DFT results

Crystal	Symmetry	System	Method	Result
MgTi<sub>2</sub>Ga	#119	-	DFT-LDA	calculated band gap 0.00 eV
AlAsSSe<sub>3</sub>	#1	+1.6% [010] uniaxial strain	HSE	calculated band gap 2.00 eV
Sc<sub>2</sub>FeGa<sub>4</sub>Ge<sub>2</sub>	#139	-	MACE-MPA-0 (machine-learned potential)	energy of formation -0.45 eV/atom
Au<sub>4</sub>Ag<sub>3</sub>	#71	-	SevenNet-l3i5 (machine-learned potential)	lowest optical phonon at the zone centre (negative if imaginary) 30.18 cm⁻¹
ordered In<sub>0.25</sub>Al<sub>0.75</sub>P	#38	cell parameters taken from GaAl<sub>3</sub>P<sub>4</sub>	HSE	mean distance to the nearest neighbour 2.341 Å; mean distance from the In site to its 4 nearest neighbours 2.460 Å
Hg<sub>4</sub>SrAs<sub>2</sub>	#166	-	PET-MAD-S 1.6 (machine-learned potential)	volume 25.3 Å³/atom
CdAsP	#5	at 1 GPa	r²SCAN	longest distance from Cd to its first shell of neighbours 2.955 Å; change in volume -2.085 %
ordered CsRbTe<sub>0.5</sub>Se<sub>0.5</sub>	#39	-	MACE-MPA-0+D3(BJ) (machine-learned potential)	transverse speed of sound in a polycrystal 1.350 km/s; elastic Debye temperature 123.0 K
Ba<sub>2</sub>Sc<sub>2</sub>O<sub>5</sub>	#55	at 4 GPa	GGA-PBEsol	calculated smallest direct gap 2.982 eV
RhCo7	P-6m2	-	r²SCAN	net moment 1.68 μB/atom
RbAu<sub>2</sub>PSe<sub>4</sub>	#23	(001) biaxial strain, ε = +2.25%	MVS	hole mass (harmonic mean over directions) 0.723 m_e
ordered Ba<sub>0.8</sub>Ca<sub>0.2</sub>O	#87	-	MACE-MPA-0 (machine-learned potential)	bulk modulus 66 GPa